Computed values

Task: estimate the DFT (r2SCAN) result for SrPt5 (space group P6/mmm).
Answer: Sr 4d PDOS at EF (states/eV/Sr atom) 0.091 and Pt 5d PDOS at EF (states/eV/Pt atom) 0.51

Q: What does DFT (r2SCAN) give for UIr2 (space group Fd-3m)?
A: The U 6d PDOS at EF (states/eV/U atom) is 0.55, the U 5f PDOS at EF (states/eV/U atom) is 2.10 and the Ir 5d PDOS at EF (states/eV/Ir atom) is 0.50.

Task: estimate the DFT (r2SCAN) result for Sr3Cu2Ga7 (space group R-3m).
Answer: Sr 4d PDOS at EF (states/eV/Sr atom) 0.40, Cu 3d PDOS at EF (states/eV/Cu atom) 0.093, Ga 4s PDOS at EF (states/eV/Ga atom) 0.059 and Ga 4p PDOS at EF (states/eV/Ga atom) 0.35

Task: estimate the DFT (r2SCAN) result for SrScPt2Cu (space group I-4m2).
Answer: Sr 4d PDOS at EF (states/eV/Sr atom) 0.43, Sc 3d PDOS at EF (states/eV/Sc atom) 0.73, Pt 5d PDOS at EF (states/eV/Pt atom) 0.14 and Cu 3d PDOS at EF (states/eV/Cu atom) 0.15

Task: estimate the DFT (r2SCAN) result for Sc4IrAg (space group F-43m).
Answer: Sc 3d PDOS at EF (states/eV/Sc atom) 1.09, Ir 5d PDOS at EF (states/eV/Ir atom) 0.19 and Ag 4d PDOS at EF (states/eV/Ag atom) 0.038

Task: estimate the DFT (r2SCAN) result for BaRh2SnAs (space group I4mm).
Answer: Ba 5d PDOS at EF (states/eV/Ba atom) 0.54, Rh 4d PDOS at EF (states/eV/Rh atom) 0.37, Sn 5s PDOS at EF (states/eV/Sn atom) 0.037, Sn 5p PDOS at EF (states/eV/Sn atom) 0.37, As 4s PDOS at EF (states/eV/As atom) 0.022 and As 4p PDOS at EF (states/eV/As atom) 0.25

Task: estimate the DFT (r2SCAN) result for YSc2MgIn4 (space group R-3m).
Answer: Y 4d PDOS at EF (states/eV/Y atom) 0.72, Sc 3d PDOS at EF (states/eV/Sc atom) 0.98, In 5s PDOS at EF (states/eV/In atom) 0.065 and In 5p PDOS at EF (states/eV/In atom) 0.27

Task: estimate the DFT (r2SCAN) result for Ni2ZnAl (space group Fm-3m).
Answer: Ni 3d PDOS at EF (states/eV/Ni atom) 0.62, Zn 3d PDOS at EF (states/eV/Zn atom) 0.013 and Al 3p PDOS at EF (states/eV/Al atom) 0.39